First-principles data

crystal	space group	theory	result
La6YIn2	C2/m	DFT-r2SCAN	plasma frequency 2.33 eV; rms Fermi velocity 2.81 ×10⁵ m/s; resistivity times mean free path 27.0 ×10⁻¹⁶ Ω m²; lowest plasma frequency 2.17 eV; highest plasma frequency 2.57 eV; resistivity times mean free path along best axis 22.6 ×10⁻¹⁶ Ω m²
GaAu2Mg3	P4/mmm, No. 123	DFT-r2SCAN	mean Bader basin volume (Mg) 5.9 Å³; mean Bader basin volume (Au) 30.3 Å³; mean Bader basin volume (Ga) 28.9 Å³
CrI2F2	Cmmm	r2SCAN+U+rVV10	field gradient Vzz (Cr) -1.90 ×10²¹ V/m²; field gradient's asymmetry (Cr) 0.77; quadrupole coupling size (Cr) 6.88 MHz; highest NQR line (Cr) 3.76 MHz; field gradient Vzz (I) -66.6 ×10²¹ V/m²; field gradient's asymmetry (I) 0.98
C10H12N4O	P2/c, No. 13	r2SCAN+rVV10 shifted to the HSE06 gap	refractive index at long wavelengths 2.02; electronic permittivity 4.07; refractive index at 589 nm 2.33; birefringence at long wavelengths 0.882; birefringence at 589 nm 1.398; onset of direct absorption at 1 per μm 2.47 eV
C2H16N2Na4O16P4Zn	P-1	r2SCAN+rVV10 shifted to the HSE06 gap	refractive index at long wavelengths 1.59; electronic permittivity 2.53; refractive index at 589 nm 1.60; birefringence at long wavelengths 0.018; birefringence at 589 nm 0.019; Abbe number 72
Sn3Sb2Se6	P-3	r2SCAN+rVV10	elastic constant (C15) -0.7 GPa
Ni8Sc3Ge	R3m, No. 160	DFT-r2SCAN	states at the Fermi level 0.75 per eV per atom
Ga3InBa3	C2/m, No. 12	DFT-r2SCAN	mean Bader basin volume (Ba) 32.0 Å³; mean Bader basin volume (In) 31.5 Å³; mean Bader basin volume (Ga) 33.6 Å³
C9H20N2O4	P2_1, No. 4	r2SCAN+rVV10	energy of formation -0.44 eV per atom
titanite-type CaGe2O5	C2/c, No. 15	DFT-r2SCAN	hole mass (normal to the ab plane) 1.8 m_e; hole mass (along a) 4.1 m_e; hole mass (along b) 7.5 m_e
Ga2Pt2YBa	P-3m1, No. 164	DFT-r2SCAN	energy of formation -1.02 eV per atom
Cu5Ga3	Cmcm	DFT-r2SCAN	resistivity times mean free path along worst axis 15.4 ×10⁻¹⁶ Ω m²
AgRhCa2C	P4/mmm, No. 123	DFT-r2SCAN	energy of formation -0.26 eV per atom
Fe2Ti3NbP6O24	P1, No. 1	r2SCAN+U	net moment 0.00 μB per atom
ReTe2	P-1	r2SCAN+rVV10	gap slope with pressure -148 meV/GPa; calculated gap slope with log volume 4.54 eV; calculated least direct gap slope with log volume 1.98 eV; hydrostatic bulk modulus 30.7 GPa
GdEuNaH6	P3, No. 143	DFT-r2SCAN	field gradient Vzz (Na) 1.09 ×10²¹ V/m²; field gradient's asymmetry (Na) 0.00; quadrupole coupling size (Na) 2.75 MHz; highest NQR line (Na) 1.37 MHz; field gradient Vzz (Eu) -0.92 ×10²¹ V/m²; field gradient's asymmetry (Eu) 0.00